ScPaF8 [P-42c] / HSE06 / theoretical band gap: 6.2 eV
CeNi6Al3 [P6/mmm] / PBE / theoretical band gap: 0.0 eV
Tl₃AsO₄ [I4̄2m] / r2SCANh / theoretical band gap: 1.3 eV
NiMnGeO4 [Imma] / r2SCAN+U / theoretical band gap: 1.4 eV
CuZn₂AlSe₄ [P4̄2c] / HSE06 / theoretical band gap: 2.2 eV
GdOF [Pnma] / HSE06 / theoretical band gap: 6.9 eV
Ba₂MnTeO₆ [Fm3̄m] / HSE06 / theoretical band gap: 2.6 eV
NbBr₄ [Cc] / HSE06 / theoretical band gap: 1.2 eV
La₂Y₄O₉ [C2/m] / r²SCAN / theoretical band gap: 3.9 eV
SbIF₈ [P1̄] / HSE06 / theoretical band gap: 3.9 eV
Zr₈CuCd [P4/mmm] / PBEsol / theoretical band gap: 0.0 eV
LiFe₅O₈ [P1] / r²SCAN / theoretical band gap: 1.9 eV; vs experiment: Li0.5Fe2.5O4 (alloy): optical gap 2.4 eV (absorption edge, (111) epitaxial film on sapphire)
KSb2 [C2/m] / HSE06 / theoretical band gap: 0.7 eV
KHAs2O6 [C2] / HSE06 / theoretical band gap: 5.3 eV
KSbSe2 [P-1] / r2SCAN+rVV10 / theoretical band gap: 1.6 eV
CoSi2O5 [Cccm] / r2SCAN+U / theoretical band gap: 3.9 eV